First-principles data

polar orthorhombic (Pca21) HfO2 with Ca on 6.25% of the cation sites and compensating vacancies on 3.12% of the O sites, Hf30Ca2O62 SQS supercell, one configuration, matched to the polar phase's (111) plane at 0% biaxial strain, own lowest-energy orientation by r2SCAN+rVV10 → effective coordination number of Ca 5.9, average bond distance of Ca to its bonded neighbors 2.303 Å, effective coordination number of Hf 6.6, average bond distance of Hf to its bonded neighbors 2.124 Å, effective coordination number of O 3.4, average bond distance of O to its bonded neighbors 2.129 Å
BaTiO3-based perovskite alloy with 1 Ca on the Ba sublattice and 1 Zr on the Ti sublattice per 8 formula units, single SQS, zero stress, space group R3m by r2SCAN+rVV10 (remark: not checked against measurements) → effective coordination number of Ca 8.8, maximum Ca displacement from the ideal position 0.40 Å, average length of the bonds to titanium 1.940 Å, shortest Ti bond length 1.853 Å, effective coordination number of Ti 5.1, maximum Ti displacement from the ideal position 0.22 Å